Simulation summary

r²SCAN+rVV10//rev-vdW-DF2 predicts that SiH2(CH3)2 on the (0001) surface of cobalt (remark: the same calculation in rev-vdW-DF2 missed its lab check; some starts fell apart, so it may be short-lived) has an energy of adsorption (negative = exothermic) of -0.36 eV and a formation energy relative to CH4(g), SiH4(g) and H2(g) of 0.14 eV.
DFT-r2SCAN predicts that polar orthorhombic (Pca21) HfO2 with N on 6.25% of the anion sites and compensating vacancies on 3.12% of the O sites (stress-free, Hf32O58N4 cell, single domain, axis 1 the long one and 3 along the polarization as counted from fluorite) (remark: not checked against measurements) has an e33 of -0.39 C m⁻², an e31 of -0.83 C m⁻², an e32 of -0.95 C m⁻², an e15 of -0.12 C m⁻² and an e24 of 0.89 C m⁻².